Calculated properties

Task: estimate the PBE result for tetragonal Ni4Ge8Si (space group I4_1/a, No. 88).
Answer: E_f 0.0 eV/atom

Experimentally, ZrC (Fm-3m) has a formation enthalpy of -45 kcal/mol (298 K).
Q: What does PBEsol+SOC give for rock-salt ZrC (space group Fm-3m) (remark: doubtful: it includes the strain energy of another functional's geometry)?
A: The E_f is -0.9 eV/atom.

Task: estimate the vdW-DF2 result for monoclinic ordered In0.5Ga0.25Al0.25N (space group Cm, No. 8) (remark: doubtful: it includes the strain energy of another functional's geometry).
Answer: E_f -0.5 eV/atom

Task: estimate the PBEsol result for SiSn (space group P3m1).
Answer: E_f 0.1 eV/atom

Q: What does SevenNet-0 (machine-learned potential) give for orthorhombic TiNbO4 (space group Cmmm, No. 65)?
A: The E_f is -2.8 eV/atom.

Q: What does PET-OMat-S (machine-learned potential) give for tetragonal RuRhNiAl3 (space group P4mm, No. 99)?
A: The E_f is -0.8 eV/atom.

Task: estimate the PET-OMat-S (machine-learned potential) result for rhombohedral Hf2Si3C3Sn2 (space group R3m, No. 160).
Answer: E_f 0.3 eV/atom

Task: estimate the PBE result for tetragonal digallium pentatelluride (space group I4/m, No. 87).
Answer: E_f -0.2 eV/atom

Q: What does r²SCAN+SOC give for Ti6AlN7 (space group C2/m) (remark: doubtful: it includes the strain energy of another functional's geometry)?
A: The E_f is -1.8 eV/atom.

Q: What does PET-MAD-S 1.6 (machine-learned potential) give for rhombohedral ordered CdS0.8Te0.2 (space group R3m, No. 160)?
A: The E_f is -0.7 eV/atom.

Task: estimate the r²SCAN+rVV10 result for MoWO5 (space group Amm2) (remark: doubtful: it includes the strain energy of another functional's geometry).
Answer: E_f -2.2 eV/atom

Task: estimate the rSCAN result for monoclinic ordered Ga0.5In0.5As0.25Sb0.75 (space group Pm, No. 6) (remark: doubtful: it includes the strain energy of another functional's geometry).
Answer: E_f -0.3 eV/atom

Task: estimate the PW91 result for KLiNb2O6 (space group R3) (remark: doubtful: it includes the strain energy of another functional's geometry).
Answer: E_f -2.6 eV/atom

Q: What does PBE give for tetragonal Ba2SnTiO6 (space group P4/mmm, No. 123)?
A: The E_f is -2.6 eV/atom.

In the lab, CaF2 (cubic, Fm-3m) shows a formation enthalpy of -1228 kJ/mol.
Task: estimate the r2SCAN result for PbCl2-type calcium fluoride (remark: doubtful: it includes the strain energy of another functional's geometry).
Answer: E_f -4.2 eV/atom

Task: estimate the PET-OMat-S (machine-learned potential) result for trigonal Al2B2N3As (space group P3m1, No. 156).
Answer: E_f -0.6 eV/atom

Q: What does PBEsol give for SrPbS2 (space group R-3m)?
A: The E_f is -1.4 eV/atom.

Q: What does MACE-MPA-0 (machine-learned potential) give for cubic NiRu3Si8 (space group Pm-3m, No. 221)?
A: The E_f is -0.3 eV/atom.

Q: What does PET-OMat-S (machine-learned potential) give for tetragonal Ru3Co2Ni3 (space group P-4m2, No. 115)?
A: The E_f is 0.1 eV/atom.

Q: What does r2SCAN give for tetragonal HfRu2VO8 (space group P-4m2, No. 115)?
A: The E_f is -2.0 eV/atom.

Experimentally, SiC (P63mc) has a formation enthalpy of -65.2 kJ/mol (6H, 298 K).
Q: What does BLYP give for 6H-silicon carbide (input structure in space group P63mc) (remark: doubtful: it includes the strain energy of another functional's geometry)?
A: The E_f is -0.3 eV/atom.

Task: estimate the PBEsol result for monoclinic GeSiN2O (space group Cc, No. 9).
Answer: E_f -1.2 eV/atom

Task: estimate the MACE-MPA-0 (machine-learned potential) result for trigonal MnFePtNi (space group P3m1, No. 156).
Answer: E_f 0.0 eV/atom

Task: estimate the PBEsol result for tetragonal ordered Sn0.5Si0.5O2 (space group I-4m2, No. 119).
Answer: E_f -2.0 eV/atom